Computed values

| Crystal | Symmetry | System | Method | Remark | Result |
|---|---|---|---|---|---|
| trigonal Sc3Au2Cu | P-3m1 | - | MACE-MPA-0 (machine-learned potential) | without LO-TO splitting | highest phonon wavenumber at q = 0 (without LO–TO splitting) 184 cm^-1 |
| tetragonal V2Mn | I4/mmm | - | HSE06 | - | calculated E_gap 0.00 eV |
| hexagonal Sr2PtCu | P63/mmc | under biaxial strain of +3% in the (0001) plane | HSE06 | - | density of states within about 0.2 eV of the Fermi energy 0.610 states/eV per atom; E_strained − E_unstrained 14.38 meV/atom; mean in-plane stress σ∥ (positive = tensile) 2.348 GPa |
| monoclinic barium bismuthate | C2/m | [001] axis strained uniaxially by +4.5% | LDA | - | density of states within about 0.2 eV of the Fermi energy 0.088 states/eV per atom; E_strained − E_unstrained 16.11 meV/atom; uniaxial stress (tension positive) 7.254 GPa |
| hexagonal Mg2ZnAl | P63/mmc | - | WC | - | calculated E_gap 0.00 eV |
| Ti6AuIn | Pm-3 | at 1.5 GPa | TM | doubtful: the average over energy may be far from the value at the Fermi level itself, and can even change the other way | density of states within about 0.2 eV of the Fermi energy 1.028 states/eV per atom |
| PbClI | P4/nmm | - | rev-vdW-DF2 | - | cell volume per atom 30.5 Å³ per atom |
| Zn2Cd2SSeTe2 | Amm2 | -2.4% biaxial strain in the (001) plane, other dimensions held | MACE-MPA-0+D3(BJ) (machine-learned potential) | - | E_strained − E_unstrained 10.89 meV/atom; mean in-plane stress σ∥ (positive = tensile) -2.789 GPa |